First-principles data

Task: estimate the r²SCAN result for La2Pd3Al4Sn (space group P-4m2).
Answer: avg. Bader charge (La) 1.51 e, avg. Bader charge (Pd) -2.28 e, avg. Bader charge (Al) 1.24 e and avg. Bader charge (Sn) -1.17 e